- near-interfacial V_O in an amorphous HfO2/In2O3 bilayer, both layers amorphous, 4-coordinated site (all In) in amorphous In2O3, 2.6 Å away from interface 2: HSE06 (remark: one site in one model) total spin magnetization in charge state +2 0.00 μ_B, smallest In-In interatomic distance across the vacant site (charge state +2) 3.52 Å